Relaxed structures from a DFT study of one Hf atom on free-standing monolayer 1T-HfS2 with two S vacancies, one in each face and as close as they can be

They can include metastable forms and reference structures, such as a clean host or a free molecule. Learned potentials proposed many of the starting structures, and made any amorphous part.

A slab (Hf17S30, net moment 2 μB), relaxed in r2SCAN+rVV10:
47
Lattice="14.5334 0 0 -7.2667 12.5863 0 0 0 17" pbc="T T F"
S 0.908 2.683 6.557
S 11.809 2.633 6.823
S 4.608 2.654 6.811
S -0.889 5.786 6.827
S 2.784 5.795 6.814
S 8.204 2.585 6.919
S 10.005 5.737 6.883
S 6.401 5.787 6.927
S -2.725 8.891 6.906
S 0.941 8.919 6.922
S 8.185 8.94 6.926
S -4.555 11.975 6.858
S -0.891 12.067 6.877
S 4.569 8.969 7.017
S 2.808 11.98 6.984
Hf 2.605 1.615 8.058
Hf -0.763 1.748 8.194
Hf 0.95 4.641 8.237
Hf 10.055 1.58 8.328
Hf -2.629 4.655 8.288
Hf 4.51 4.656 8.299
Hf -4.459 7.738 8.32
Hf 2.686 7.728 8.322
Hf -0.888 7.799 8.282
Hf -2.69 11.032 8.309
Hf 6.325 1.603 8.36
Hf 8.202 4.68 8.362
Hf 6.354 7.79 8.407
Hf -6.17 10.851 8.39
Hf 0.83 11.021 8.358
Hf 4.306 10.848 8.611
S 12.068 0.503 9.604
S 4.401 0.55 9.686
S 6.436 10.083 9.736
S 8.197 0.532 9.769
S 2.768 3.614 9.762
S 10.051 3.637 9.782
S -0.849 3.659 9.796
S 6.365 3.658 9.794
S 0.907 6.724 9.76
S -2.689 6.794 9.783
S 4.545 6.797 9.804
S 8.219 6.794 9.801
S -0.922 9.944 9.764
S -4.494 9.965 9.827
S 2.605 9.876 9.926
Hf 0.954 2.163 10.443

A slab (Hf17S30, net moment 2 μB), relaxed in r2SCAN+rVV10:
47
Lattice="14.5334 0 0 -7.2667 12.5863 0 0 0 17" pbc="T T F"
S -4.491 12.009 6.557
S 4.6 2.64 6.808
S -2.702 8.902 6.825
S 8.183 8.889 6.822
S -0.86 12.077 6.812
S 0.826 2.631 6.856
S 8.21 2.628 6.924
S 11.834 2.595 6.924
S -0.931 5.759 6.904
S 2.736 5.759 6.874
S 6.339 5.79 6.916
S 9.97 5.774 6.88
S 0.926 8.92 6.919
S 4.51 9.006 6.981
S 2.783 12.036 7.014
Hf 2.699 1.425 8.058
Hf -6.136 11.029 8.194
Hf -2.775 11.066 8.238
Hf 6.286 1.555 8.296
Hf 0.94 4.719 8.306
Hf 11.736 4.834 8.317
Hf -0.959 7.896 8.279
Hf 6.394 7.895 8.325
Hf -4.552 7.96 8.287
Hf 0.767 11.027 8.319
Hf 9.92 1.586 8.404
Hf -0.957 1.796 8.389
Hf 4.55 4.654 8.357
Hf 8.153 4.74 8.359
Hf 2.69 7.772 8.354
Hf 4.279 10.869 8.609
S 6.467 10.176 9.602
S 11.948 0.509 9.733
S 2.675 3.515 9.684
S 8.158 0.515 9.802
S 4.513 0.568 9.761
S -0.886 3.69 9.825
S 6.349 3.661 9.791
S 9.992 3.698 9.798
S -2.729 6.838 9.78
S 0.883 6.793 9.762
S 4.557 6.81 9.766
S 8.173 6.863 9.78
S -4.525 9.998 9.795
S -0.991 9.988 9.759
S 2.586 9.881 9.923
Hf -4.917 12.308 10.443

A slab (Hf17S30), relaxed in r2SCAN+rVV10:
47
Lattice="14.5334 0 0 -7.2667 12.5863 0 0 0 17" pbc="T T F"
S 0.909 2.579 6.779
S 11.705 2.63 6.791
S 4.599 2.659 6.828
S -0.932 5.753 6.815
S 2.76 5.78 6.843
S 9.974 5.761 6.834
S 8.127 8.824 6.79
S -2.753 8.905 6.814
S -4.582 12.089 6.777
S -0.883 12.09 6.841
S 8.164 2.616 6.894
S 6.345 5.766 6.895
S 0.925 8.927 6.857
S 4.538 8.983 6.9
S 2.78 12.029 6.899
Hf 2.849 1.647 8.128
Hf -0.968 1.698 8.111
Hf -6.281 10.903 8.109
Hf 0.906 4.748 8.23
Hf -0.925 7.86 8.231
Hf -2.704 11 8.228
Hf 10.016 1.548 8.325
Hf 6.423 1.566 8.349
Hf 8.164 4.716 8.338
Hf 11.755 4.728 8.285
Hf 4.566 4.783 8.349
Hf 9.97 7.82 8.284
Hf 2.723 7.862 8.291
Hf 6.346 7.904 8.325
Hf 0.901 11.018 8.29
Hf 4.44 10.956 8.487
S 4.453 0.521 9.675
S -0.872 3.577 9.678
S 2.675 3.598 9.676
S -2.723 6.822 9.713
S 0.877 6.794 9.694
S -4.607 10.048 9.676
S -0.947 9.954 9.693
S 8.162 0.499 9.786
S 11.852 0.592 9.773
S 6.355 3.671 9.782
S 10.004 3.679 9.762
S 4.51 6.823 9.787
S 8.187 6.828 9.762
S 6.436 9.97 9.772
S 2.692 9.949 9.852
Hf 6.825 12.331 10.223

A slab (Hf17S30), relaxed in r2SCAN+rVV10:
47
Lattice="14.5334 0 0 -7.2667 12.5863 0 0 0 17" pbc="T T F"
S 8.227 2.658 6.545
S -0.917 12.109 6.541
S 4.446 2.639 6.624
S 6.352 5.827 6.576
S 10.031 5.816 6.569
S -2.75 8.975 6.561
S 0.938 8.967 6.579
S 4.576 9.051 6.633
S 8.167 9.067 6.645
S 2.849 12.087 6.627
S 11.981 2.6 6.671
S -0.819 5.748 6.666
S 2.653 5.796 6.664
S -4.661 12.162 6.672
Hf 6.41 1.638 7.952
Hf 10.04 1.607 8.029
Hf -2.732 4.771 8.039
Hf 4.558 4.779 8.021
Hf 8.19 4.767 7.983
Hf 6.376 7.931 8.031
Hf 9.959 7.914 8.027
Hf -0.928 7.965 7.973
Hf 2.797 7.966 8.015
Hf -2.723 11.067 7.996
Hf 0.935 11.101 7.967
Hf 2.813 1.554 8.208
Hf 4.532 11.049 8.244
Hf 13.557 1.627 8.346
Hf 0.929 4.953 8.293
Hf -6.333 11.049 8.259
S 8.153 0.578 9.436
S 6.377 3.706 9.429
S -2.709 6.886 9.439
S -0.896 10.034 9.415
S 4.607 0.539 9.508
S 2.733 3.731 9.504
S 9.994 3.737 9.458
S 8.202 6.828 9.463
S 4.531 6.85 9.476
S -4.508 10.002 9.549
S 2.699 10.029 9.547
S -0.898 3.732 9.604
S 0.9 6.996 9.55
S 1.039 0.641 9.708
S 11.671 0.642 9.693
S 6.363 9.808 9.662
Hf 6.359 12.058 10.459

A slab (Hf17S30), relaxed in r2SCAN+rVV10:
47
Lattice="14.5334 0 0 -7.2667 12.5863 0 0 0 17" pbc="T T F"
S 4.587 2.63 6.72
S 8.073 2.664 6.748
S 0.883 2.618 6.849
S 10.043 5.735 6.834
S 2.731 5.775 6.847
S 6.32 5.796 6.829
S -2.668 8.86 6.848
S -4.533 11.958 6.783
S -0.841 12.039 6.812
S -0.902 5.742 6.89
S 0.976 8.921 6.876
S 8.201 8.95 6.888
S 4.587 9.056 7.06
S 2.955 12.038 7.141
S 12.011 2.334 7.678
Hf 2.794 1.538 8.017
Hf 9.66 1.586 8.22
Hf 8.146 4.711 8.242
Hf -2.632 10.985 8.225
Hf 6.289 1.582 8.288
Hf 0.947 4.713 8.318
Hf 4.542 4.696 8.273
Hf -4.501 7.8 8.26
Hf 2.72 7.792 8.338
Hf 6.384 7.788 8.34
Hf -0.846 7.858 8.291
Hf 0.888 11.003 8.338
Hf -2.697 4.826 8.371
Hf -6.173 10.902 8.375
Hf -0.388 1.574 8.739
Hf 4.456 10.861 8.767
S 4.457 0.503 9.639
S 2.731 3.53 9.67
S 6.314 3.652 9.713
S 8.213 6.792 9.727
S -0.92 9.953 9.741
S 8.122 0.531 9.813
S 9.803 3.737 9.776
S -2.705 6.843 9.818
S 0.925 6.805 9.782
S 4.551 6.762 9.782
S 6.538 9.9 9.778
S -4.458 9.96 9.751
S -0.783 3.75 9.985
S 2.635 9.897 9.961
S 12.611 0.159 10.244
Hf 11.747 2.392 10.28

A slab (Hf17S30), relaxed in r2SCAN+rVV10:
47
Lattice="14.5334 0 0 -7.2667 12.5863 0 0 0 17" pbc="T T F"
S 11.225 3.01 6.472
S 4.541 8.93 6.789
S 2.596 12.128 6.777
S 9.736 5.8 6.894
S 0.896 8.861 6.92
S 6.228 5.707 7.047
S 7.928 2.741 7.057
S -0.842 5.483 7.107
S 8.301 8.853 7.053
S -2.664 8.979 7.142
S 2.678 5.618 7.152
S -1.082 12.09 7.181
S 4.448 2.543 7.284
S 0.962 2.175 7.383
Hf -1.37 2.642 7.822
S -4.903 11.811 7.876
Hf 4.359 11.025 8.097
Hf 9.92 1.742 8.15
Hf 6.323 7.84 8.225
Hf 2.677 7.862 8.326
Hf 0.848 11.009 8.304
Hf -0.94 7.74 8.434
Hf 11.537 4.974 8.473
Hf -4.275 7.616 8.526
Hf 7.259 12.58 8.492
Hf 8.202 4.851 8.563
Hf 6.415 1.58 8.687
Hf 4.587 4.731 8.666
Hf 0.94 4.756 8.774
Hf -2.658 10.848 8.845
Hf 2.905 1.563 8.882
S 12.164 0.774 9.12
Hf 8.633 9.947 9.181
S 6.294 10.401 9.604
S 2.817 10.049 9.704
S 8.344 0.5 9.812
S 4.582 6.971 9.843
S 9.926 3.609 9.856
S -1.037 3.738 9.947
S 1.036 6.885 9.95
S 8.104 7.107 9.893
S -0.663 9.851 9.937
S 6.364 3.727 10.074
S -2.473 6.791 10.104
S 4.664 0.465 10.212
S 2.72 3.652 10.199
S -3.959 9.582 10.528

A slab (Hf17S30, net moment 2 μB), relaxed in r2SCAN+rVV10:
47
Lattice="14.5334 0 0 -7.2667 12.5863 0 0 0 17" pbc="T T F"
S 4.599 8.539 6.578
S 2.426 12.304 6.58
S 0.845 8.881 6.704
S 4.646 2.685 6.906
S 2.723 5.628 6.877
S -0.936 5.679 6.935
S -2.818 8.94 6.935
S -1.033 12.134 6.877
S 8.24 2.619 7.038
S 11.852 2.554 7.031
S 6.386 5.832 7.038
S 10.012 5.783 6.997
S 8.135 8.992 7.031
S 0.836 2.435 7.14
S -4.742 12.096 7.14
Hf 4.27 10.858 7.187
Hf 2.666 7.805 8.113
Hf 0.824 10.996 8.113
Hf -0.925 7.859 8.248
Hf 2.964 1.713 8.279
Hf 6.491 1.595 8.426
Hf 0.892 4.71 8.377
Hf 8.197 4.735 8.43
Hf 4.625 4.827 8.426
Hf -2.744 11.008 8.377
Hf 10.131 1.404 8.489
Hf 13.496 1.587 8.544
Hf 11.779 4.723 8.483
Hf 9.977 7.844 8.483
Hf 6.278 8.077 8.489
Hf 8.119 10.899 8.544
S 2.985 10.116 9.277
S 0.919 6.862 9.69
S -0.867 9.956 9.691
S 8.194 0.351 9.779
S 4.522 0.552 9.811
S 2.737 3.644 9.811
S 9.977 3.653 9.84
S 8.149 6.818 9.839
S -2.668 6.853 9.839
S 4.399 6.925 9.778
Hf 5.129 11.354 9.751
S -0.885 3.677 9.9
S 6.35 3.669 9.867
S -4.527 9.985 9.899
S 11.792 1.012 10.42
S 6.772 9.711 10.422

A slab (Hf17S30), relaxed in r2SCAN+rVV10:
47
Lattice="14.5334 0 0 -7.2667 12.5863 0 0 0 17" pbc="T T F"
S 11.757 2.62 6.612
S 4.696 2.714 6.561
S -0.931 5.749 6.647
S -2.755 8.909 6.648
S 8.146 8.875 6.612
S 0.877 2.52 6.656
S 8.181 2.63 6.701
S 2.739 5.794 6.695
S 6.366 5.773 6.701
S 9.966 5.756 6.685
S 0.938 8.934 6.717
S 4.499 8.942 6.723
S 2.725 12.015 6.723
S -4.648 12.089 6.657
S -0.881 12.064 6.695
Hf 2.969 1.717 7.829
Hf 4.894 11.219 7.785
Hf 13.511 1.66 7.958
Hf 8.191 10.874 7.958
Hf 9.964 1.555 8.102
Hf 0.915 4.739 8.064
Hf 11.784 4.756 8.139
Hf 10.009 7.831 8.139
Hf -0.92 7.862 8.062
Hf 6.326 7.855 8.102
Hf -2.707 11.012 8.065
Hf 6.438 1.588 8.179
Hf 8.181 4.725 8.192
Hf 4.592 4.785 8.179
Hf 2.714 7.854 8.178
Hf 0.89 11.013 8.178
S 4.448 0.564 9.468
S -0.899 3.572 9.498
S 2.71 3.573 9.469
S 0.85 6.742 9.547
S -4.625 10.025 9.499
S -1.005 9.954 9.547
S 8.21 0.518 9.633
S 11.877 0.574 9.644
S 6.367 3.678 9.626
S 10.019 3.654 9.575
S -2.719 6.823 9.577
S 4.551 6.854 9.633
S 8.173 6.853 9.575
S 6.433 10.002 9.644
S 2.292 9.717 9.952
Hf 4.314 10.885 10.439

A slab (Hf17S30, net moment 2 μB), relaxed in r2SCAN+rVV10:
47
Lattice="14.5334 0 0 -7.2667 12.5863 0 0 0 17" pbc="T T F"
S 4.677 2.707 6.484
S 0.852 2.535 6.632
S 11.794 2.618 6.63
S 8.235 2.655 6.649
S -0.939 5.763 6.623
S 2.749 5.799 6.595
S -2.757 8.92 6.644
S 0.905 8.95 6.594
S -4.646 12.072 6.648
S -0.888 12.072 6.581
S 2.793 12.065 6.574
S 6.397 5.81 6.672
S 9.991 5.779 6.676
S 8.161 8.937 6.657
S 4.583 8.98 6.683
Hf 2.951 1.697 7.773
Hf 6.479 1.55 8.028
Hf 13.51 1.643 8.014
Hf 0.922 4.753 7.985
Hf -0.849 7.909 8.015
Hf 2.707 7.928 8.029
Hf -2.656 11.044 8.009
Hf 10.004 1.466 8.137
Hf 11.793 4.734 8.115
Hf 4.579 4.793 8.062
Hf -4.503 7.818 8.134
Hf 6.317 7.875 8.136
Hf 8.198 10.894 8.061
Hf 0.972 11.069 8.104
Hf 8.182 4.674 8.156
Hf 4.411 11.031 8.198
S 4.462 0.588 9.402
S 2.719 3.59 9.39
S -0.877 3.612 9.487
S 6.336 3.675 9.522
S -2.686 6.836 9.53
S 0.897 6.785 9.474
S 4.519 6.813 9.543
S 8.182 6.843 9.547
S -4.572 10.04 9.498
S -0.916 9.989 9.498
S 6.37 10.046 9.524
S 8.068 0.579 9.635
S 11.963 0.598 9.65
S 10.015 3.65 9.565
S 2.692 9.863 9.634
Hf 2.742 12.092 10.516

A slab (Hf17S30), relaxed in r2SCAN+rVV10:
47
Lattice="14.5334 0 0 -7.2667 12.5863 0 0 0 17" pbc="T T F"
S 11.756 2.842 6.652
S 7.883 2.756 6.831
S 4.525 2.655 7.005
S -0.895 5.908 7.004
S 9.838 5.903 7.016
S 4.572 8.63 7.046
S 0.903 2.619 7.097
S 6.291 5.72 7.07
S 2.696 5.784 7.101
S 0.908 8.985 7.129
S -0.98 12.03 7.137
S -2.827 9.024 7.161
S 8.072 8.967 7.277
S 3.097 12.062 7.494
S -4.97 12.082 7.566
Hf 9.842 1.92 7.924
Hf -1.121 2.089 8.223
Hf -2.804 4.989 8.348
Hf 6.364 1.586 8.499
Hf 2.906 1.742 8.456
Hf 8.094 4.77 8.506
Hf 0.882 4.876 8.536
Hf -0.96 7.953 8.529
Hf 4.514 4.758 8.591
Hf 9.981 7.844 8.631
Hf 2.683 7.853 8.569
Hf 4.761 10.437 8.605
Hf 0.84 11.022 8.605
Hf 6.36 7.642 8.677
Hf -2.792 11.029 8.654
Hf 8.13 10.648 9.002
S 6.017 12.535 9.394
S 10.075 3.571 9.727
S 8.325 0.728 9.814
S -1.034 3.748 9.89
S 4.523 0.626 9.997
S 2.621 3.647 9.991
S 6.346 3.663 9.966
S -2.699 6.812 10.012
S 0.833 6.871 10.018
Hf 3.383 12.519 10.005
S 4.435 6.72 10.083
S 8.236 6.667 10.099
S -0.915 10.026 10.069
S 2.792 10.042 10.073
S 6.317 9.56 10.348
S -4.511 9.882 10.259

A slab (Hf17S30), relaxed in r2SCAN+rVV10:
47
Lattice="14.5334 0 0 -7.2667 12.5863 0 0 0 17" pbc="T T F"
S 11.695 2.872 6.442
S 7.957 2.791 6.537
S 2.596 12.08 6.606
S 4.481 2.806 6.671
S -0.916 5.88 6.742
S 9.893 5.909 6.721
S -1.092 12.119 6.709
S 2.652 5.884 6.841
S -2.835 8.986 6.818
S 0.886 8.969 6.782
S 0.764 2.586 6.876
S 6.325 5.907 6.921
S 8.044 8.928 7.136
S -4.941 12.086 7.215
Hf 9.844 1.774 7.717
S 4.715 9.226 7.787
Hf 6.321 1.669 8.13
Hf 2.855 1.801 8.076
Hf 13.253 1.945 8.067
Hf -2.811 4.905 8.094
Hf 0.749 11.118 8.13
Hf 0.833 4.814 8.231
Hf 8.147 4.777 8.187
Hf -0.973 7.977 8.208
Hf 4.509 4.895 8.299
Hf 2.55 7.912 8.332
Hf -2.787 11.069 8.275
Hf -4.487 7.825 8.365
Hf 4.11 11.538 8.42
Hf 6.564 7.67 8.745
Hf 8.259 10.67 8.758
S 6.376 12.353 9.082
S 8.22 0.72 9.44
S 10.043 3.559 9.452
S 4.494 0.677 9.612
S 6.34 3.687 9.633
S -1.045 3.716 9.664
S 2.645 3.678 9.66
S -2.632 6.824 9.696
S -0.964 10.064 9.663
S 0.805 6.884 9.752
S 8.422 6.551 9.943
S 4.409 6.77 9.895
S 2.426 10.282 9.871
S -4.354 9.9 9.979
Hf 4.529 9.14 10.38
S 6.894 9.515 10.558

A slab (Hf17S30), relaxed in r2SCAN+rVV10:
47
Lattice="14.5334 0 0 -7.2667 12.5863 0 0 0 17" pbc="T T F"
S 11.729 1.917 6.473
S 2.095 12.074 6.497
S 7.985 2.69 6.833
S 1.055 2.785 6.814
S 4.564 2.761 6.92
S -0.952 5.816 6.986
S 9.958 5.832 7.02
Hf 4.44 11.986 7.035
S -1.087 12.063 7.044
S 2.78 5.937 7.052
S 6.336 5.882 7.119
S 0.932 8.911 7.091
S -2.821 8.962 7.087
S 8.052 8.921 7.237
S -4.872 12.07 7.385
S 4.616 9.342 7.488
Hf -0.901 2.083 7.951
Hf 9.715 1.521 8.099
Hf 2.906 1.769 8.298
Hf 6.301 1.616 8.447
Hf 0.959 4.907 8.426
Hf 0.863 11.059 8.446
Hf 8.147 4.71 8.455
Hf 4.544 4.826 8.536
Hf -2.771 5.008 8.496
Hf -0.942 7.973 8.452
Hf 9.978 7.844 8.582
Hf 2.675 7.932 8.639
Hf -2.779 11.048 8.556
S 6.387 12.397 8.709
Hf 6.354 7.772 8.787
Hf 8.217 10.647 8.875
Hf 4.554 10.719 9.545
S 10.131 3.46 9.611
S 8.172 0.581 9.81
S -0.95 3.637 9.752
S 4.451 0.645 9.913
S 2.653 3.653 9.876
S 6.359 3.672 9.922
S -0.967 10.005 9.932
S -2.693 6.842 10.026
S 0.833 6.836 9.979
S 8.223 6.668 10.063
S 4.45 6.772 10.094
S -4.441 9.894 10.181
S 2.38 9.943 10.245
S 6.571 9.654 10.527

A slab (Hf17S30, net moment 2 μB), relaxed in r2SCAN+rVV10:
47
Lattice="14.5334 0 0 -7.2667 12.5863 0 0 0 17" pbc="T T F"
S 1.085 2.73 6.431
S 11.544 2.726 6.434
S 4.641 2.699 6.725
S 7.987 2.697 6.726
S -0.954 5.928 6.669
S 2.787 5.891 6.81
S 9.839 5.89 6.809
Hf 6.314 10.863 6.791
S -2.854 9.033 6.931
S 0.945 9.031 6.932
S 6.313 5.94 6.955
S -0.955 12.031 6.996
S 4.599 9.077 7.177
S 8.028 9.078 7.176
Hf -0.951 1.867 7.355
S -5.029 12.023 7.395
S 3.116 12.021 7.393
Hf 2.902 1.744 8.016
Hf 9.725 1.743 8.018
Hf -2.799 4.858 8.054
Hf 0.892 4.856 8.054
Hf -0.956 7.95 8.247
Hf 4.543 4.814 8.339
Hf 8.085 4.812 8.339
Hf 6.313 1.587 8.36
Hf 2.705 7.915 8.435
Hf 9.918 7.916 8.434
Hf -2.829 11.029 8.464
Hf 0.914 11.029 8.462
Hf 6.314 7.836 8.675
S 6.309 12.505 8.832
Hf 4.566 10.678 9.098
Hf 8.054 10.676 9.1
S -0.954 3.432 9.231
S 2.568 3.613 9.552
S 10.059 3.614 9.553
S 4.407 0.661 9.731
S 8.22 0.66 9.732
S -2.69 6.727 9.67
S 0.78 6.729 9.669
S 6.314 3.696 9.776
S -0.956 9.973 9.814
S 4.388 6.683 9.92
S 8.239 6.683 9.919
S -4.391 9.792 10.113
S 2.481 9.793 10.112
S 6.31 9.568 10.569

A slab (Hf17S30, net moment 2 μB), relaxed in r2SCAN+rVV10:
47
Lattice="14.5334 0 0 -7.2667 12.5863 0 0 0 17" pbc="T T F"
Hf 6.345 10.415 6.557
S 4.694 2.705 7.076
S 8.221 2.637 7.239
S 11.791 2.618 7.174
S -0.92 5.787 7.203
S 2.754 5.783 7.198
S 9.988 5.787 7.22
S 6.391 5.857 7.242
S -2.751 8.943 7.221
S 0.933 8.922 7.209
S 8.15 8.922 7.205
S 4.529 8.967 7.24
S -0.898 12.05 7.234
S 0.863 2.498 7.266
S 2.896 12.031 7.315
S -4.767 12.077 7.395
Hf 2.993 1.732 8.389
Hf 6.469 1.562 8.646
Hf 13.467 1.73 8.609
Hf 0.946 4.793 8.595
Hf -0.903 7.9 8.643
Hf 0.972 10.977 8.642
Hf 9.988 1.549 8.694
Hf -2.776 4.843 8.683
Hf 8.187 4.784 8.721
Hf 4.612 4.854 8.681
Hf 2.789 7.926 8.703
Hf 9.928 7.927 8.713
Hf -2.755 11.001 8.673
Hf 6.348 7.941 8.763
Hf 8.063 10.833 8.807
Hf 4.691 10.966 8.942
S 4.49 0.601 10.017
S 2.73 3.61 9.985
S 8.19 0.514 10.125
S 11.856 0.605 10.143
S -0.886 3.638 10.075
S 6.357 3.662 10.082
S 10.024 3.69 10.097
S -2.707 6.844 10.12
S 0.898 6.794 10.076
S -0.905 9.996 10.084
S 4.515 6.788 10.188
S 8.188 6.796 10.175
S -4.511 9.949 10.177
S 2.691 9.928 10.192
S 6.39 9.901 10.443

A slab (Hf17S30, net moment 2 μB), relaxed in r2SCAN+rVV10:
47
Lattice="14.5334 0 0 -7.2667 12.5863 0 0 0 17" pbc="T T F"
S 11.855 2.554 6.549
S 4.705 2.655 6.497
S 8.26 2.586 6.633
S -0.895 5.721 6.588
S 2.777 5.734 6.58
S 10.05 5.743 6.605
S 6.43 5.767 6.616
S -2.707 8.878 6.617
S 0.952 8.901 6.597
S 8.218 8.899 6.614
S -4.598 12.036 6.637
S -0.843 12.065 6.612
S 0.879 2.476 6.67
S 4.609 8.967 6.663
S 2.83 12.039 6.669
Hf 2.961 1.672 7.791
Hf 0.916 4.662 7.995
Hf 4.629 4.743 8.041
Hf -0.853 7.784 8.004
Hf 2.737 7.806 7.998
Hf -6.258 10.84 8.048
Hf -2.642 10.982 8.014
Hf 0.964 10.993 8.041
Hf 6.522 1.574 8.091
Hf 10.115 1.592 8.149
Hf 13.5 1.667 8.104
Hf 11.844 4.618 8.116
Hf 8.27 4.679 8.051
Hf -4.45 7.73 8.078
Hf 6.406 7.825 8.083
Hf 4.492 10.957 8.195
S 4.515 0.537 9.396
S 2.781 3.567 9.406
S 8.23 0.485 9.546
S 6.387 3.658 9.501
S -2.65 6.777 9.531
S 0.964 6.786 9.466
S 4.566 6.794 9.491
S 8.223 6.816 9.518
S -0.883 9.932 9.455
S 2.73 9.918 9.546
S -4.514 9.977 9.489
S 6.448 9.972 9.49
S -0.74 3.691 9.603
S 9.927 3.725 9.633
S 11.876 0.386 9.668
Hf 11.851 2.622 10.503

A slab (Hf17S30), relaxed in r2SCAN+rVV10:
47
Lattice="14.5334 0 0 -7.2667 12.5863 0 0 0 17" pbc="T T F"
S 2.76 5.743 6.541
S 6.414 5.8 6.546
S 4.507 2.536 6.623
S 11.933 2.544 6.645
S 8.22 2.593 6.576
S -0.872 5.723 6.56
S 10.05 5.783 6.568
S 0.966 8.92 6.578
S 4.623 9.014 6.629
S 2.858 12.027 6.633
S 0.933 2.474 6.671
S -2.701 9.007 6.665
S 8.239 9.079 6.67
S -0.922 11.99 6.662
Hf 6.415 1.562 8.02
Hf 10.054 1.56 8.031
Hf 0.953 4.7 7.995
Hf 4.62 4.737 7.952
Hf 8.222 4.714 7.983
Hf 11.831 4.673 8.027
Hf -4.501 7.84 8.039
Hf -0.834 7.806 7.973
Hf 2.81 7.851 7.968
Hf 6.41 7.896 8.03
Hf 1.027 11.029 8.015
Hf 2.75 1.663 8.205
Hf 4.565 10.99 8.245
Hf -0.866 1.582 8.258
Hf -2.514 10.919 8.292
Hf 8.185 10.931 8.344
S 6.396 3.674 9.428
S -2.66 6.802 9.439
S 0.973 6.797 9.416
S 4.574 6.776 9.436
S 4.596 0.506 9.502
S 8.195 0.503 9.475
S -0.86 3.686 9.548
S 2.768 3.723 9.507
S 10.012 3.693 9.463
S 8.232 6.791 9.458
S 2.765 9.914 9.548
S -4.486 9.947 9.603
S -0.76 9.872 9.551
S 1.072 0.583 9.706
S 11.674 0.611 9.662
S 6.39 9.791 9.693
Hf 6.353 12.069 10.459

A slab (Hf17S30, net moment 2 μB), relaxed in r2SCAN+rVV10:
47
Lattice="14.5334 0 0 -7.2667 12.5863 0 0 0 17" pbc="T T F"
Hf 12.202 0.233 6.556
S 4.699 2.662 7.078
S 11.809 2.543 7.207
S 8.276 2.555 7.245
S -0.89 5.681 7.221
S 2.728 5.733 7.234
S 6.403 5.749 7.239
S 10.014 5.705 7.222
S -2.708 8.845 7.204
S 0.936 8.882 7.21
S 8.171 8.854 7.177
S -0.874 12.028 7.201
S 2.771 11.976 7.24
S 4.609 9.027 7.316
S -4.662 12.032 7.268
S 0.818 2.369 7.393
Hf 3.004 1.674 8.39
Hf 4.594 4.771 8.646
Hf -0.868 7.801 8.641
Hf 2.736 7.888 8.644
Hf 8.242 10.749 8.614
Hf -2.637 10.958 8.598
Hf 6.517 1.517 8.684
Hf 0.891 4.647 8.673
Hf 8.243 4.648 8.723
Hf 11.837 4.583 8.717
Hf -4.452 7.71 8.684
Hf 6.344 7.825 8.694
Hf 0.997 10.986 8.706
Hf 10.061 1.477 8.767
Hf 13.424 1.511 8.805
Hf 4.587 11.117 8.943
S 4.5 0.507 9.987
S 2.773 3.537 10.019
S 6.358 3.624 10.083
S -2.685 6.769 10.122
S 0.946 6.753 10.084
S 4.548 6.784 10.127
S 8.216 6.784 10.098
S -4.549 9.947 10.079
S -0.925 9.915 10.077
S 6.458 9.912 10.145
S 8.144 0.465 10.19
S 9.988 3.642 10.177
S -0.898 3.652 10.177
S 2.685 9.903 10.191
S 11.778 0.534 10.444

A slab (Hf16S30), relaxed in r2SCAN+rVV10:
46
Lattice="14.5334 0 0 -7.2667 12.5863 0 0 0 17" pbc="T T F"
S 4.728 2.705 6.544
S 8.286 8.767 6.542
S 11.705 2.642 6.564
S -0.835 5.717 6.641
S 2.781 5.75 6.634
S 10.027 5.705 6.588
S 6.402 5.802 6.637
S -0.861 12.069 6.648
S 8.185 2.599 6.663
S -2.671 8.882 6.655
S 0.942 8.908 6.668
S 4.561 9.008 6.732
S 2.774 11.988 6.718
S -4.63 12.071 6.716
S 0.893 2.48 6.846
Hf 2.97 1.763 7.83
Hf 11.9 4.529 8.044
Hf 0.945 4.587 8.049
Hf 2.706 7.781 8.046
Hf -6.046 10.594 7.995
Hf 10.165 1.588 8.078
Hf 8.247 4.691 8.081
Hf 4.628 4.774 8.111
Hf -4.373 7.612 8.07
Hf -0.845 7.749 8.059
Hf 6.384 7.823 8.079
Hf -2.595 10.993 8.066
Hf 0.893 11.026 8.101
Hf 6.52 1.61 8.179
Hf 4.3 10.93 8.344
S 6.516 10.199 9.323
S 4.492 0.533 9.44
S 2.84 3.609 9.493
S 0.975 6.783 9.534
S 8.217 6.847 9.517
S -4.438 9.856 9.535
S -0.899 9.935 9.527
S 8.221 0.502 9.585
S 6.394 3.685 9.57
S 9.913 3.725 9.628
S -2.644 6.744 9.555
S 4.613 6.841 9.551
S 11.861 0.41 9.663
S -0.776 3.799 9.726
S 2.646 9.879 9.67
Hf 11.867 2.634 10.458
